PET-OMAD-S (machine-learned potential) run on AgCuIn2Te4 (space group I-42m), Cd_Ag, 1-in-4 replacement finished: substitutional energy = -0.31 eV
HSE06 hybrid DFT run on Y5PtAu4 (space group P4/mmm), (101)-oriented surface, 13.9 Å slab finished: D(E) averaged from about 0.2 eV below to about 0.2 eV above EF = 0.481 states/eV per atom
HSE06 hybrid DFT run on stannite Cu2HgSiTe4 (space group I-42m), Sb_Te, 1-in-16 replacement finished: calculated largest gap near EF = 0.551 eV, calculated energy gap between occupied and unoccupied states = 0.000 eV
r2SCAN meta-GGA run on Hf2Ti3Nb3C4 (space group P3m1), neutral Hf vacancy (next to 6 Hf, 3 Nb and 3 Ti), 48-atom cell finished: mean radial displacement of the defect's first coordination shell (positive outward) = -0.011 Å, largest host-atom relaxation distance = 0.072 Å
GGA-PBEsol run on Ni2AgIn2 (space group P3m1), (11-20)-oriented surface, 6.4 Å slab finished: D(E) averaged from about 0.2 eV below to about 0.2 eV above EF = 0.600 states/eV per atom
r2SCAN meta-GGA run on In6Al3GaP10 (space group C2) finished: ΔHf = -0.48 eV/atom
WC run on V3Co13 (space group Amm2) (remark: doubtful) finished: D(E) averaged from about 0.4 eV below to about 0.4 eV above EF = 1.266 states/eV per atom, largest local magnetic moment (spin contribution) = 1.300 μB
GGA-PBEsol run on gersdorffite-P213 (nickel sulfarsenide) finished: D(E) averaged from about 0.4 eV below to about 0.4 eV above EF = 0.494 states/eV per atom